Computed values

| compound | symmetry | functional | density of states N(E) averaged over approximately EF ± 0.2 eV [states/eV per atom] |
|---|---|---|---|
| VTaSiC3 | P3m1 | optB88-vdW | 0.472 |